Computed values

compound & symmetry & system & method & atomic volume [Å^3/atom] \\
\hline
HgZn2SeTe2 & P3m1 & (10-10) in-plane biaxial strain of +3% & r2SCAN & 29.8 \\